According to binary-encounter-Bethe (BEB) theory on G0W0 levels//ωB97X-D3(BJ), gaseous NbCl4(NHMe) (name: tetrachloro(methylamido)niobium) (remark: not checked against measurements) has an electron-impact TICS at 12 eV of 0.465 Å², an electron-impact TICS at 15 eV of 3.48 Å², an electron-impact TICS at 20 eV of 9.29 Å², an electron-impact TICS at 30 eV of 16.9 Å², an electron-impact TICS at 50 eV of 22.8 Å² and an electron-impact TICS at 70 eV of 23.8 Å².

According to binary-encounter-Bethe (BEB) theory on G0W0 levels//ωB97X-D3(BJ), gaseous TaF4(NH2) (name: amidotetrafluorotantalum) (remark: not checked against measurements) has an electron-impact TICS at 12 eV of 0.0370 Å², an electron-impact TICS at 15 eV of 0.293 Å², an electron-impact TICS at 20 eV of 2.05 Å², an electron-impact TICS at 30 eV of 5.45 Å², an electron-impact TICS at 50 eV of 8.96 Å² and an electron-impact TICS at 70 eV of 10.4 Å².

At the binary-encounter-Bethe (BEB) theory on G0W0 levels//ωB97X-D3(BJ) level, gaseous AlH2(OtBu) (name: (tert-butoxo)dihydridoaluminium) (remark: not checked against measurements) shows an electron-impact TICS at 12 eV of 0.335 Å², an electron-impact TICS at 15 eV of 1.96 Å², an electron-impact TICS at 20 eV of 5.93 Å², an electron-impact TICS at 30 eV of 11.6 Å², an electron-impact TICS at 50 eV of 16.0 Å² and an electron-impact TICS at 70 eV of 16.9 Å².

At the binary-encounter-Bethe (BEB) theory on G0W0 levels//ωB97X-D3(BJ) level, gaseous BMe2F (name: fluorodimethylborane) (remark: not checked against measurements) shows an electron-impact TICS at 12 eV of 0.0329 Å², an electron-impact TICS at 15 eV of 0.469 Å², an electron-impact TICS at 20 eV of 2.35 Å², an electron-impact TICS at 30 eV of 5.40 Å², an electron-impact TICS at 50 eV of 8.11 Å² and an electron-impact TICS at 70 eV of 8.85 Å².

According to binary-encounter-Bethe (BEB) theory on G0W0 levels//ωB97X-D3(BJ), gaseous W(vinyl)F5 (name: pentafluoro(vinyl)tungsten) (remark: not checked against measurements) has an electron-impact TICS at 12 eV of 0.0887 Å², an electron-impact TICS at 15 eV of 0.624 Å², an electron-impact TICS at 20 eV of 2.91 Å², an electron-impact TICS at 30 eV of 7.52 Å², an electron-impact TICS at 50 eV of 12.2 Å² and an electron-impact TICS at 70 eV of 14.0 Å².

According to binary-encounter-Bethe (BEB) theory on G0W0 levels//ωB97X-D3(BJ), gaseous GeCl3(O2CH) (name: trichloro(formato)germane) (remark: not checked against measurements) has an electron-impact TICS at 12 eV of 0.0201 Å², an electron-impact TICS at 15 eV of 1.53 Å², an electron-impact TICS at 20 eV of 5.35 Å², an electron-impact TICS at 30 eV of 11.0 Å², an electron-impact TICS at 50 eV of 15.9 Å² and an electron-impact TICS at 70 eV of 17.1 Å².

According to binary-encounter-Bethe (BEB) theory on G0W0 levels//ωB97X-D3(BJ), gaseous N2H4 (name: hydrazine) (remark: not checked against measurements) has an electron-impact TICS at 12 eV of 0.330 Å², an electron-impact TICS at 15 eV of 0.906 Å², an electron-impact TICS at 20 eV of 1.96 Å², an electron-impact TICS at 30 eV of 3.68 Å², an electron-impact TICS at 50 eV of 5.26 Å² and an electron-impact TICS at 70 eV of 5.67 Å².

According to binary-encounter-Bethe (BEB) theory on G0W0 levels//ωB97X-D3(BJ), gaseous i-C4H10 (name: isobutane) (remark: not checked against measurements) has an electron-impact TICS at 12 eV of 0.0289 Å², an electron-impact TICS at 15 eV of 1.11 Å², an electron-impact TICS at 20 eV of 3.93 Å², an electron-impact TICS at 30 eV of 8.10 Å², an electron-impact TICS at 50 eV of 11.4 Å² and an electron-impact TICS at 70 eV of 12.1 Å².